| Crystal | Symmetry | System | Theory | Remark | Work function [eV] |
|---|---|---|---|---|---|
| BaAg2Al | - | (11-20)-cut slab, thickness: approx. 11 Å, indexing: ordered cell, substitution: Cu for outermost Ag | GGA-PBEsol | - | 3.21 |
| (100) CaMgIn surface | P4/nmm | 17.8 Å thick | HISS | - | 3.26 |
| (110) Ta8Ag surface | I4/mmm | 13.6 Å thick | r²SCAN+SOC | - | 4.83 |
| (001) Mg5ZnGa6 surface | Immm | 19.0 Å thick | LDA | - | 4.06 |
| (100) CaPdMnGe2 surface | I-4m2 | 6.2 Å thick | r²SCAN | - | 3.83 |
| Nb2MoSe6 | C2/m | nanosheet, 1 layer thick | rVV10 | - | 5.40 |
| (110) Co4AgAl5 surface | P4/mmm | 6.0 Å thick | r²SCAN+rVV10 | - | 4.84 |
| Ag2Cu2TeO6 | - | (010)-cut slab, thickness: approx. 9 Å, indexing: ordered cell, substitution: Cr for outermost Cu | BEEF-vdW | - | 4.49 |
| NbWS3Se | Pm | nanosheet, thickness of 2 layers | HSE06+D3(BJ) | doubtful | 5.82 |
| Ti5Ru6As | - | (001)-cut slab, thickness: approx. 13 Å, indexing: ordered cell, substitution: Hf for outermost Ti | r²SCAN | - | 4.42 |
| (11-20) Hf4C2AsTe surface | P-6m2 | 8.6 Å thick | HSE06 | - | 3.92 |
| (110) ZrTi3Nb3 surface | P21/m | 7.7 Å thick | vdW-DF-cx | - | 3.11 |
| (110) Hf3TaFe4 surface | P4/mmm | 8.7 Å thick | GGA-PBEsol | - | 4.41 |
| Mg4Zr5 | I4/mmm | (100) surface, 18.8 Å film | vdW-DF3-opt1 | - | 3.49 |
| (10-10) PtNi3 surface | R-3m | 6.0 Å thick | LDA | - | 5.21 |
| HfTi2Se | - | (110) film, about 10 Å thick (on the ordered crystal's own axes), with Mo for the outermost Ti | GGA-PBEsol | - | 3.71 |
| (100) LaCo2Ga5 surface | Immm | 9.9 Å thick | BEEF-vdW | - | 4.39 |
| (100) Nb2CuSi2 surface | Immm | 5.5 Å thick | WC | - | 4.18 |
| (10-10) Ti2NiAl3 surface | P63/mmc | 13.2 Å thick | LDA | doubtful | 4.09 |
| (101) ScTi2Fe3 surface | P4/mmm | 11.2 Å thick | GGA-PBEsol | - | 3.66 |
| (110) TiTaIr2 surface | P4/mmm | 8.2 Å thick | HISS | - | 4.62 |
| (100) Mg3Rh2Zn4 surface | C2/m | 8.3 Å thick | HSE06 | - | 3.70 |
| (101) VMo4GeSi2 surface | I4/mcm | 8.6 Å thick | BLYP | - | 3.72 |
| Y3PtIn5 | P-62m | (10-10) surface, 6.4 Å film | r²SCAN | - | 3.75 |